First-principles data

Compound	Symmetry	Case	Theory	Remark	Fermi contact term for ⁶⁹Ga [MHz]	Axial hyperfine coupling constant b of ⁶⁹Ga (with A∥ = a + 2b) [MHz]
beta-Ga2O3	C2/m	In on Ga's site next to a vacancy of O, charge +1, spin 1/2, on the Ga site with 4 O at a mean 1.84 Å and the O site with 3 Ga at a mean 1.91 Å, about Cs symmetry, nucleus: Ga with 6 O at 1.92 to 2.08 Å, 3.53 Å from the atom with the most spin, mean of 2 alike	PBEsol on HSE06 geometries	this charge is never the stable one; the isotropic part lacks core polarization	41.3	1.13
gallium nitride	-	pair made of a Li-for-Ga substitution and a S-for-N substitution (Li_Ga–S_N), charge 0, spin 1/2, about Cs symmetry, nucleus: Ga with 4 N at 1.94 to 1.95 Å, 3.52 Å from the atom with the most spin	DD-PBE0 on HSE06 geometries	the isotropic part lacks core polarization	-10.3	0.47